formula	space group	method	bulk modulus divided by modulus of rigidity	longitudinal elastic wave velocity (v_l) [km s⁻¹]	transverse sound velocity [km s⁻¹]	v_m [km s⁻¹]	θ_D [K]	κ_ph,min [W/m·K]
ScTaO4	Pnc2	DFT (r2SCAN)	2.34	6.51	3.39	3.80	499	1.4
NaLi3BaB6O12	R-3	DFT (r2SCAN)	1.86	6.14	3.44	3.83	521	1.5